Q: What does optPBE-vdW give for GeO₄Ti (I4̄, #82) (remark: doubtful: it includes the strain energy of another functional's geometry)?
A: The formation energy per atom is -2.4 eV/atom.

Task: estimate the GGA-PBEsol result for Sc5Ag4Al (P4/mmm).
Answer: formation energy per atom -0.3 eV/atom

Q: What does PET-OMat-S (machine-learned potential) give for Nb2Ni5Al (Pmmm) (remark: doubtful: it relaxed to a cell whose proportions differ from the given one's by over 8%)?
A: The formation energy per atom is -0.2 eV/atom.

Task: estimate the AM05 result for Ni6Ag2SnPb11 (Pm) (remark: doubtful: it includes the strain energy of another functional's geometry).
Answer: formation energy per atom 0.1 eV/atom

Task: estimate the DFT-LDA result for a sheet of CdBr2.
Answer: formation energy per atom -1.1 eV/atom

Q: What does r2SCAN meta-GGA give for Al₅AsN₃P (C222, #21)?
A: The formation energy per atom is -1.0 eV/atom.

Q: What does rev-vdW-DF2 give for PtSi2O4 (P21/c)?
A: The formation energy per atom is -1.6 eV/atom.

Task: estimate the LAK result for Cu₄P₃Te₄ (P1̄, #2) (remark: doubtful: it includes the strain energy of another functional's geometry).
Answer: formation energy per atom -0.1 eV/atom

Experimentally, GeNi3 (Pm-3m) has a formation enthalpy of -117 kJ/mol.
Q: What does HSE06 hybrid DFT give for GeNi₃ (Fm3̄m, #225) (remark: doubtful: it includes the strain energy of another functional's geometry)?
A: The formation energy per atom is -0.2 eV/atom.

Q: What does HSE06 hybrid DFT give for Al₃Ir₂Pt (Cmmm, #65)?
A: The formation energy per atom is -1.1 eV/atom.

Task: estimate the r2SCAN meta-GGA result for Ag₂S₄ScTl (I4̄, #82).
Answer: formation energy per atom -0.8 eV/atom

Q: What does r2SCAN meta-GGA give for HgGeSe (Pmn21) (remark: doubtful: it relaxed to a cell whose proportions differ from the given one's by over 8%)?
A: The formation energy per atom is -0.1 eV/atom.